Calculated properties

When CdZnTe2 [P3m1, #156] is calculated with DFT (PBE), the E − E(P-4m2) is 12.47 meV/atom.
We ran r2SCAN meta-GGA on hafnium titanate [P21/c, #14] and found that its E − E(P-4m2) is -88.77 meV/atom.